{"formula": "reaction Mo(PhEt)* + O* → Mo(cyclo[C(CHCH3)CHCHCHCHCH])* + OH* on Mo(110)", "case": "PhEt: ethylbenzene", "xc": "r²SCAN+rVV10//rev-vdW-DF2", "remark": "the same calculation in rev-vdW-DF2 missed its lab check", "energy barrier measured from the isolated adsorbed reactants [eV]": 1.29}
{"formula": "zinc-blende AlSb", "case": "Ge_{Al} center, charge +1, no free-carrier scattering", "xc": "HSE06 (partly with r²SCAN force constants) + T-matrix and Boltzmann transport", "remark": "the same calculation in r2SCAN missed its lab check on dopants that give free carriers; the defect's scattering is probably a little low", "threshold defect concentration (10% decrease in lattice thermal conductivity κ_lat, 300 K) [cm⁻³]": 1.8e+19, "threshold defect concentration (50% decrease in lattice thermal conductivity κ_lat, 300 K) [cm⁻³]": 2.7e+20}
{"formula": "amorphous SiO2 with one OH group to six Si (modelled as Si36O75H6)", "case": "reaction Si-O + H2 → Si-H + H-O of one molecule with one Si-O bond, at one 1.63 Å bond picked for a low transition state, with the attacked Si bonded to 4 O, and the leaving O to 2 Si at an angle of 138° to the bond", "xc": "transition-state theory on r²SCAN+rVV10", "remark": "not checked against measurements; the glass is a bond-switching model; no tunnelling or back reaction", "log10 of the pre-exponential factor in s⁻¹ at 900 °C, including the zero-point contribution": 10.0}
{"formula": "rutile TiO2 with 2 Al for Ti and 2 Sb for Ti in 8 formula units", "case": "lowest arrangement found, stress-free, space group Cmmm, the ideal rutile cell's axes a ≤ b", "xc": "GGA-PBEsol", "remark": "the same calculation in PBEsol on the r2SCAN+rVV10 structure missed its lab check", "high-frequency dielectric constant along a": 5.16, "high-frequency relative permittivity ε∞ in the b direction": 5.16, "optical permittivity ε∞ along c": 6.35}
{"formula": "regular In–O linkage near the interface of an amorphous Al2O3 film on a bixbyite In2O3(001) surface", "case": "0.6 Å into the bixbyite In2O3 from interface 2, total charge 0, reaction: In-O + H2O → In-OH + H-O", "xc": "RPBE", "remark": "one path at one site in one model; not checked against measurements", "Ea,rev [eV]": 0.28}
{"formula": "monoclinic HfO2", "sg": "P21/c", "case": "Ag on Hf's site, charge -1", "xc": "r²SCAN", "QTAIM charge of a single O atom 3.1 Å away from the defect centre [e]": -1.30, "QTAIM charge of a single O atom 3.2 Å away from the defect centre [e]": -1.30, "QTAIM charge of a single Hf atom 3.3 Å away from the defect centre [e]": 2.64, "QTAIM charge of a single Hf atom 3.5 Å away from the defect centre [e]": 2.64, "q_Bader(Hf) averaged over 3 atoms 3.6 Å from the defect center [e]": 2.65, "QTAIM charge of a single Hf atom 3.9 Å away from the defect centre [e]": 2.63}
{"formula": "Ta in place of Hf paired with N in place of O at the 180° domain wall on (010) in polar orthorhombic (Pca21) HfO2", "case": "with the tetragonal pattern reversed and the polar layers in register, which is locally Pbca, charge 0, defect at (0, 0, 0) and (0.25, -0.25, 0.25) of the non-polar parent's cell, 3-fold O site, one defect per 53 Å² of wall", "xc": "PBEsol on r²SCAN+rVV10 geometries", "remark": "not checked against measurements", "defect–wall interaction energy, with attraction counted as positive [eV]": 0.081, "magnitude of ΔE between the domains on either side of the wall [eV]": 0.000}
{"formula": "adsorbate-free Ir (111) facet", "case": "Si atom (in SiH; bonded to H, and to 3 Ir of the surface; one of 2 alike) of reacted Si2H6 (split into H2Si2 (on Ir) and 4 × H (on Ir)), coverage 0.98 per nm²", "xc": "r²SCAN on r²SCAN+rVV10 geometries", "remark": "other products may be lower", "atoms-in-molecules (AIM) charge on Si in the ground state [e]": 1.94, "Bader charge on Si in the core-hole state, including the charge of the hole [e]": 0.55, "Bader electrons gained by the adsorbate upon core-hole creation (overestimates the charge transfer)": 2.04, "range of initial-state Si 2p3/2 core-level shifts among like atoms (max − min) [eV]": 0.15}
{"formula": "the gas-phase dissociative electron attachment e⁻ + GaFCl → GaCl + F⁻", "xc": "B2GP-PLYP-D3(BJ)//ωB97X-D3(BJ)", "remark": "not checked against measurements", "minimum energy thermochemically required for the reaction at 0 K [eV]": -0.27}
{"formula": "Si-H bond oxidation by aqueous HO2⁻ (SiGe cluster model Si(GeH3)F2-H)", "case": "3 further explicit waters, etchant at 1 mol/L, multistep oxidation", "xc": "ωB97M-V/SMD//B3LYP-D4", "remark": "this method missed its lab check; probably too high, as this functional overestimates saddles with a long O-O bond", "free energy of the second transition state (H–O bond forming, Si–H and O–O bonds breaking, hydrogen transfer) with respect to the isolated reactants at 25 °C [kJ/mol]": 26.0}
{"formula": "reaction SiClCH3* → SiCH3* + Cl* on Si-terminated ZrSi2(021) (axes c < a < b)", "xc": "optB88-vdW//rev-vdW-DF2", "remark": "the same calculation in rev-vdW-DF2 missed its lab check", "activation barrier relative to the adsorbed reactant [eV]": 0.35}
{"formula": "bare (111) face of copper", "case": "benzaldehyde adsorbed, 0.88 nm² cell", "xc": "transition-state theory on rev-vdW-DF2//r²SCAN+rVV10", "remark": "this method missed its lab check on desorption", "log10 of the rate coefficient for molecular desorption in s⁻¹ at 150 °C": 12.6}
{"formula": "gaseous V(OiPr)3", "case": "name: triisopropoxovanadium", "xc": "ωB97M-V without VV10//ωB97X-D3(BJ)", "remark": "not checked against measurements", "mean electronic polarisability at zero frequency [Å^3]": 24.1}
{"formula": "the gas-phase dissociative ionization e⁻ + HNsBu2 → NsBu2⁺ (rearranged) + H + 2 e⁻", "case": "parent molecule: di-sec-butylamine", "xc": "B2GP-PLYP-D3(BJ)//ωB97X-D3(BJ)", "remark": "this method's mean absolute error is over its lab check's limit", "minimum energy thermochemically required for the reaction at 0 K [eV]": 8.32}
{"formula": "fluorinated α-Al2O3(0001), with 15.3 bridging F per nm²", "case": "recoil ejection of F from the surface, kick along the outward normal to the F atom, which has 2 F-Al bonds to the surface and is outermost, 1.37 nm² cell at 0 K, one trajectory after a recoil of 9.357 eV", "xc": "r²SCAN molecular dynamics", "kinetic energy of F along the surface normal at t = 63.84 fs [eV]": 1.14}
{"formula": "amorphous In-Zn-O with In:Zn = 1:1", "case": "O atom (of a hydroxyl; neighbours Zn at 1.99 Å (which has 4 O), In at 2.20 Å (6 O), In at 2.27 Å (6 O); H at 1.023 Å; 1.02 Å from the defect) at interstitial H (charge -1; as a hydroxyl; nearest metals Zn at 2.0 Å, In at 2.4 Å, In at 2.7 Å, In at 2.7 Å and In at 3.0 Å)", "xc": "r²SCAN", "remark": "such values missed their lab check; a learned potential made the glass; metals trap two of the electrons, and in HSE06 such forms are almost never as stable as charge +1; the sign means little, as η is near 1", "¹⁷O C_Q [MHz]": 3.34, "ηQ": 0.86}
{"formula": "the gas-phase dissociative ionization e⁻ + AsMe2(SMe) → AsMe2⁺ + SMe + 2 e⁻", "xc": "PBE0-D3(BJ)//ωB97X-D3(BJ)", "remark": "not checked against measurements", "minimum energy thermochemically required for the reaction at 0 K [eV]": 10.45}
{"formula": "2H-MoS2", "sg": "P6_3/mmc, no. 194", "case": "O_{i} center", "xc": "DD-RSH-CAM", "d_min(O–S), q = 0 [Å]": 1.45}
{"formula": "gas-phase dissociative ionization e⁻ + Mo(iPrCp)H2 → MoH2⁺ (rearranged) + iPrCp + 2 e⁻", "xc": "r²SCAN-D4//ωB97X-D3(BJ)", "remark": "not checked against measurements", "minimum energy thermochemically required for the reaction at 0 K [eV]": 10.54}
{"formula": "F-terminated bixbyite In2O3(111) (3.4 F nm⁻²)", "case": "ligand transfer F* + SiCl4 → Cl* + SiFCl3, which hands Cl to a top In atom (originally bonded to 3 O and 3 F), 1.78 nm² cell", "xc": "transition-state theory on ωB97M-V//r²SCAN+rVV10", "remark": "r2SCAN+rVV10 missed its lab check on barriers", "log10 of the rate of passing over the activation barrier in s⁻¹ per available site, gas reactant at 1 Torr, 150 °C": -2.9, "log10 of the rate of passing over the activation barrier in s⁻¹ per available site, gas reactant at 1 Torr, 250 °C": -2.2, "log10 of the rate of passing over the activation barrier in s⁻¹ per available site, gas reactant at 1 Torr, 350 °C": -1.7, "log10 of the rate constant (s⁻¹) from the adsorbed state at 150 °C": 2.5, "log10 of the rate constant (s⁻¹) from the adsorbed state at 250 °C": 4.2, "log10 of the rate constant (s⁻¹) from the adsorbed state at 350 °C": 5.4}
{"formula": "reaction chain-C6* → CCCCC* + C* on Al-terminated θ-CuAl2(001)", "case": "chain-C6: a chain of bare carbon atoms", "xc": "optB88-vdW//rev-vdW-DF2", "remark": "the same calculation in rev-vdW-DF2 missed its lab check; the surface itself rearranges", "activation barrier relative to the adsorbed reactant [eV]": 1.35}
{"formula": "α-cristobalite SiO2(101) with 2.4 OSiMe3 and 2.4 OH per nm²", "case": "O atom (in a molecule with no bond to the surface; bonded to H and C; accepting an H bond from O, donating an H bond to O) of intact adsorbed MeOH, coverage 0.61 per nm²", "xc": "PBEsol ΔSCF on r²SCAN+rVV10 geometries", "remark": "not checked against measurements; one of several forms of this termination", "O 1s core-level shift relative to O bonded to H and C in gas-phase methanol [eV]": -1.35}
{"formula": "the gas-phase dissociation ZnCl(dmae) → ZnCl + dmae", "case": "dmae: 2-dimethylaminoethoxo", "xc": "B2GP-PLYP-D3(BJ)//ωB97X-D3(BJ)", "remark": "not checked against measurements", "bond dissociation energy at 0 K [eV]": 4.38}
{"formula": "gas-phase dissociative electron attachment e⁻ + Ir(CO)(NH3) → Ir(NH3)⁻ (as loosely held pieces) + CO", "xc": "B2GP-PLYP-D3(BJ)//ωB97X-D3(BJ)", "remark": "not checked against measurements", "minimum energy thermochemically required for the reaction at 0 K [eV]": 2.95}
{"formula": "amorphous Si3N4 with 4.3 NH2 and 4.3 NH per nm²", "case": "reaction Mo(cht)(CO)3 → Mo(cht)(CO)2* + CO (Mo(cht)(CO)3 = tricarbonyl(cycloheptatriene)molybdenum) at a full inhibitor layer of acetylacetone (enol) (bound by Hacac + NH2* → C5H7O2* + NH3; 3.4 per nm²), 1.16 nm² cell", "xc": "optB88-vdW//r²SCAN+rVV10", "remark": "not checked against measurements; from a constrained structure, not a true saddle; its edge-sharing tetrahedra may be unusually reactive; one patch of a glass that a learned potential made; the slab has a lower form", "ETS − E(separated reactants) [eV]": 5.53, "activation barrier from the adsorbed state [eV]": 6.34, "change in transition-state energy due to the inhibitor (inhibited − uninhibited, most favorable site on each) [eV]": 5.07}
{"formula": "adsorbate-free Co (0001) facet", "case": "C atom (in CH3S; bonded to 3 H and S) of reacted MeSH (split into CH3S (on Co) and H (on Co)), coverage 1.19 per nm²", "xc": "RPBE ΔSCF on r²SCAN+rVV10 geometries", "remark": "not checked against measurements; other products may be lower", "core-level C 1s binding-energy shift (relative to C bonded to 3 H and S in gaseous MeSH, after adding the adsorbate-free surface's work function) [eV]": -1.97}
{"formula": "gaseous ZrHCl", "case": "name: chlorohydridozirconium", "xc": "r²SCAN-D4//ωB97X-D3(BJ)", "remark": "not checked against measurements", "ionisation energy (vertical) [eV]": 7.36, "first adiabatic ionization energy [eV]": 7.10, "vertical electron affinity [eV]": 0.87, "EA (adiabatic) [eV]": 0.95, "negative-ion vertical detachment energy [eV]": 1.13}
{"formula": "low-density non-crystalline InGaZnO4 (mass density 5.24 g/cm³)", "case": "O atom (bonded to 2 In and 1 Ga; to 1 In, 1 Ga and 1 Zn without the defect; 3.01 Å from the defect) at an O vacancy holding two H (charge +2; as one H on metal and a hydroxyl; the missing O was bonded to 2 In and 2 Zn; nearest metals Zn at 1.9 Å, Zn at 2.0 Å, In at 2.3 Å, In at 2.7 Å and Ga at 3.5 Å)", "xc": "r²SCAN", "remark": "not checked against measurements; a learned potential made the glass; without the cell's charged background, about 0.2 eV higher per unit of positive charge; with the core hole its sign may differ", "initial-state ΔBE(O 1s) vs. the O mean in the defect-free film [eV]": 0.06, "initial-state ΔBE(O 1s) vs. the same atom without the defect [eV]": 0.02}
{"formula": "3C-SiC", "sg": "F-43m, no. 216", "case": "W_{C} center", "xc": "r²SCAN with HSE06 band edges", "remark": "a further charge may be stable", "minimum stable charge state [e]": 0.00}
{"formula": "MgF2(110)", "case": "reaction Mg(CO)2* + 2 F* → Mg vacancy + MgF2(CO)2(g) at a top Mg atom (originally bonded to 5 F), 1.58 nm² cell", "xc": "ωB97M-V//r²SCAN+rVV10", "remark": "not checked against measurements; a state may be metastable", "desorption energy of the volatile etch product [eV]": 4.04}
{"formula": "tetragonal P42/nmc HfO2 with Ce substituting 6.25% of the cations", "case": "clamped to the polar phase's (111) plane at -2% biaxial strain, in its own lowest orientation, one quasi-random Hf30Ce2O64 cell", "xc": "r²SCAN+rVV10", "remark": "the tetragonal cell is distorted, and is tetragonal only on average", "volume/cation [Å^3]": 34.48, "(σxx + σyy)/2 with z along the plane normal, tensile positive [GPa]": 2.8}
{"formula": "TaB2", "sg": "P6/mmm, no. 191", "case": "H_{i} migration, at the highest saddle for diffusion in three dimensions, H next to 2 B", "xc": "r²SCAN", "remark": "the real crystal is probably full of vacancies, unlike this ideal one", "lower H vibrational frequency ħω normal to the jump path in a rigid host lattice [meV]": 191, "upper local-mode energy ħω_⊥ of hydrogen transverse to the path (frozen host) [meV]": 232}